{"formula": "ordered Sr₀.₈Ca₀.₂O", "sg": "I4/m", "case": "Y-for-Ca substitution, 1/4 substitution", "xc": "AM05", "remark": "doubtful: it includes the strain energy of another functional's geometry", "substitution energy [eV]": 0.03}
{"formula": "Ti4Pt4GeSi3", "sg": "I-42m", "xc": "HSE06", "calculated largest spacing between adjacent energy levels near the Fermi level [eV]": 1.676, "calculated energy gap between occupied and unoccupied states [eV]": 1.676}
{"formula": "F₃Ir (112̄0)", "sg": "R3̄c", "case": "7.4 Å slab", "xc": "r²SCAN+SOC", "CBM depth below vacuum [eV]": 6.26}
{"formula": "Ag₂Au₃In", "sg": "P2/m", "xc": "PET-OMAD-S (machine-learned potential)", "remark": "doubtful", "average volume per atom [Å³ per atom]": 17.5}
{"formula": "C₆NbTa₃V₂", "sg": "P4mm", "case": "neutral C vacancy (next to 1 Nb and 5 Ta), periodic cell with 48 atoms", "xc": "SCAN+rVV10", "density of states within about 0.4 eV of the Fermi energy [states/eV per atom]": 0.435}
{"formula": "Ru₆Sc₅Zr (001)", "sg": "Immm", "case": "13.5 Å slab", "xc": "HISS", "remark": "doubtful: it includes the strain energy of another functional's geometry", "E_surf [J m⁻²]": 2.13}
{"formula": "As₂Cl₉Cs₃", "sg": "P3̄m1", "case": "Ba-for-Cs substitution (site 2 of 2), 1/6 substitution", "xc": "PBEsol+D3(BJ)", "net spin magnetic moment per cell [μ_B]": 1, "highest spin magnetic moment among all atomic sites [μ_B]": 0.387}
{"formula": "Ga₅HfIr", "sg": "P4/mmm", "xc": "SCAN+rVV10", "remark": "doubtful: it includes the strain energy of another functional's geometry", "ΔEf [eV/atom]": -0.50}
{"formula": "OSc₄Zr", "sg": "P1̄", "case": "neutral Zr interstitial, periodic cell with 36 atoms", "xc": "PBEsol", "density of states within about 0.4 eV of the Fermi energy [states/eV per atom]": 1.069}
{"formula": "Ti3Nb2CN4", "sg": "C2/m", "case": "Hf substituting for Ti (next to 2 C and 4 N), 11.1% Hf", "xc": "SCAN", "density of states within about 0.4 eV of the Fermi energy [states/eV per atom]": 0.379}
{"formula": "Zn2CrAl3O8", "sg": "R-3m", "xc": "SCAN+rVV10", "highest spin magnetic moment among all atomic sites [μ_B]": 2.842}
{"formula": "BaRb₂Se₄Sn₂ (010)", "sg": "C2/m", "case": "8.5 Å slab", "xc": "HSE06", "CBM depth below vacuum [eV]": 2.25}
{"formula": "ClHOSr (112̄0)", "sg": "P6₃mc", "case": "6.2 Å slab", "xc": "HSE06", "E_surf [J m⁻²]": 0.44}
{"formula": "Al₃CuRu₂", "sg": "P4/nmm", "xc": "OFR2", "density of states within about 0.4 eV of the Fermi energy [states/eV per atom]": 0.339}
{"formula": "LiMgNaSe₄Zr", "sg": "P2/m", "xc": "HSE06", "average volume per atom [Å³ per atom]": 21.8}
{"formula": "Cu₁₀InLa", "sg": "Pmmm", "case": "neutral Cu vacancy (site 3 of 5), pure-element reservoirs, 24-atom supercell", "xc": "SCAN+rVV10", "remark": "doubtful: it includes the strain energy of another functional's geometry", "formation energy [eV]": 0.85}